First-principles data

Q: What does r2SCAN meta-GGA give for CoFeZr (space group No. 74)?
A: The average Bader charge of Zr is 1.37 e, the average Bader charge of Fe is -0.49 e and the average Bader charge of Co is -0.88 e.

Q: What does r²SCAN+U give for Mo$_{16}$YO$_{44}$ (space group No. 1)?
A: The average Bader charge of Y is 2.39 e, the average Bader charge of Mo is 2.71 e and the average Bader charge of O is -1.04 e.

Q: What does r2SCAN meta-GGA give for Hf$_{4}$SiN$_{3}$ (space group No. 194)?
A: The average Bader charge of Hf is 1.82 e, the average Bader charge of Si is -1.28 e and the average Bader charge of N is -2.00 e.

Task: estimate the r²SCAN+rVV10 result for Cs$_{4}$OBr$_{2}$ (space group No. 139).
Answer: average Bader charge of Cs 0.79 e, average Bader charge of O -1.48 e and average Bader charge of Br -0.85 e

Task: estimate the r2SCAN meta-GGA result for Chevrel-phase Mo$_{3}$MgSe$_{4}$ (space group No. 2).
Answer: average Bader charge of Mg 1.67 e, average Bader charge of Mo 0.78 e and average Bader charge of Se -1.00 e

Q: What does r2SCAN meta-GGA give for double perovskite TaGaCa$_{2}$O$_{6}$?
A: The average Bader charge of Ca is 1.61 e, the average Bader charge of Ga is 2.03 e, the average Bader charge of Ta is 2.98 e and the average Bader charge of O is -1.37 e.

Task: estimate the r2SCAN meta-GGA result for Cr$_{4}$BeZnS$_{8}$ (space group No. 216).
Answer: average Bader charge of Zn 0.98 e, average Bader charge of Be 1.68 e, average Bader charge of Cr 1.42 e and average Bader charge of S -1.04 e

Task: estimate the r2SCAN meta-GGA result for Ga$_{3}$Pd$_{2}$Li$_{3}$ (space group No. 160).
Answer: average Bader charge of Li 0.85 e, average Bader charge of Pd -1.21 e and average Bader charge of Ga -0.04 e

Q: What does r²SCAN+rVV10 give for CH$_{5}$MnO$_{4}$P (space group No. 62)?
A: The average Bader charge of Mn is 1.57 e, the average Bader charge of H is 0.28 e, the average Bader charge of C is -0.73 e, the average Bader charge of P is 3.67 e and the average Bader charge of O is -1.48 e.

Q: What does r²SCAN+rVV10 give for NbTl$_{2}$O$_{3}$F (space group No. 107)?
A: The average Bader charge of Tl is 0.80 e, the average Bader charge of Nb is 2.86 e, the average Bader charge of O is -1.21 e and the average Bader charge of F is -0.83 e.

Q: What does r2SCAN meta-GGA give for ZrTaMnRu (space group P4mm)?
A: The average Bader charge of Zr is 1.38 e, the average Bader charge of Ta is 0.94 e, the average Bader charge of Mn is -0.88 e and the average Bader charge of Ru is -1.44 e.

Q: What does r2SCAN meta-GGA give for Ti$_{3}$SbN (space group No. 12)?
A: The average Bader charge of Ti is 1.06 e, the average Bader charge of Sb is -1.24 e and the average Bader charge of N is -1.95 e.